First-principles data

r²SCAN on r²SCAN+rVV10 geometries gives an F atom (bonded to As of the surface) of reacted F2 (split into F (on As) and F (on Ga)) on clean (110)-oriented GaAs surface (coverage 0.74 per nm²) (remark: other products may be lower) a F Bader charge (ground state) of -0.66 e, a final-state Bader charge of F, including the core-hole charge of 0.01 e and a Bader electrons gained by the adsorbate upon core-hole creation (overestimates the charge transfer) of 0.31.

r²SCAN on r²SCAN+rVV10 geometries predicts that a surface F atom (bonded to Hf; accepting an H bond from O; 1.7 Å below the adsorbate-free surface's top heavy atom) beside intact adsorbed H2O2 on amorphous HfO2 with 6.7 F atoms/nm² (coverage 0.84 per nm²) (remark: one small patch, and a learned potential made the glass; the surface is metastable, as it has a lower form; a bond of the surface opens) has a F Bader charge (ground state) of -0.76 e and a final-state Bader charge of F, including the core-hole charge of 0.01 e.

r²SCAN on r²SCAN+rVV10 geometries predicts that a surface F atom (bonded to Si of the adsorbate; 0.1 Å above the adsorbate-free surface's top heavy atom) beside reacted SiH2Cl2 (split into ClFH2Si (with F from the slab, with no bond to the surface) and Cl (on Zn)) on fluorinated ZnO(10-10) (wurtzite) with F at 11.9 per nm² (coverage 0.75 per nm²) (remark: the surface is metastable, as it has a lower form; other products may be lower) has a F Bader charge (ground state) of -0.86 e and a final-state Bader charge of F, including the core-hole charge of -0.06 e.

r2SCAN gives the fluorine-yttrium pair (F_O–Y_Hf) in ordered Hf0.5Zr0.5O2 (space group Pc, No. 7) (polar orthorhombic phase, Hf and Zr in alternate (001) planes, charge 0, on the O site with 2 Hf at 2.04 to 2.13 Å and 1 Zr at 2.17 Å, atom: F with 1 Y at 2.20 Å, 1 Hf at 2.22 Å, 1 Zr at 2.22 Å and 6 O at 2.41 to 2.77 Å, part of the defect) a net Bader charge on F in the ground state of -0.82 e.

r²SCAN on r²SCAN+rVV10 geometries predicts that an F atom (bonded to Mo; F-Mo 1.82 Å; one of 2 alike) of intact adsorbed MoF6 on bare GaN(10-10) (coverage 1.01 per nm²) (remark: less sure, as electrons probably drifted into a level that the hole pulls down) has a final-state Bader charge of F, including the core-hole charge of 0.05 e and a Bader electrons gained by the adsorbate upon core-hole creation (overestimates the charge transfer) of 0.44.

r²SCAN on r²SCAN+rVV10 geometries predicts that an F atom (in F5W; bonded to W; F-W 1.86 Å) of reacted WF6 (split into F5W (on Ge and Si) and F (on Si)) on clean Si0.5Ge0.5(100)-p(2×2) with buckled dimers (coverage 0.82 per nm²) (remark: one random arrangement of the alloy; other products may be lower; less sure, as electrons probably drifted into a level that the hole pulls down) has a final-state Bader charge of F, including the core-hole charge of 0.05 e and a Bader electrons gained by the adsorbate upon core-hole creation (overestimates the charge transfer) of 0.70.

r²SCAN on r²SCAN+rVV10 geometries gives an F atom (in F5W; bonded to W) of the adsorbed product of the step O-H* + WF6 → O-WF5* + HF on hydroxylated rutile SnO2(110), 4.7 OH_t and 4.7 OH_b per nm² (coverage 0.78 per nm²) (remark: the product may have lower forms) a F Bader charge (ground state) of -0.61 e.

r²SCAN on r²SCAN+rVV10 geometries predicts that an F atom (bonded to 3 Ta of the surface; one of 2 alike) of reacted MoF6 (split into F4Mo (on Ta) and 2 × F (on Ta)) on bare Ta(110) (coverage 0.81 per nm²) (remark: other products may be lower) has a F Bader charge (ground state) of -0.77 e, a final-state Bader charge of F, including the core-hole charge of -0.09 e and a Bader electrons gained by the adsorbate upon core-hole creation (overestimates the charge transfer) of 0.37.